Simulation summary

According to vdW-DF-C09, orthorhombic Ga$_2$TaBiO$_8$ (space group No. 65) (at 6 GPa) has an average volume per atom of 11.3 Å³ per atom.

At the BEEF-vdW level, tetragonal HfVSb (space group No. 139) (-0.5% biaxial strain in the (110) plane) shows an average volume per atom of 19.3 Å³ per atom.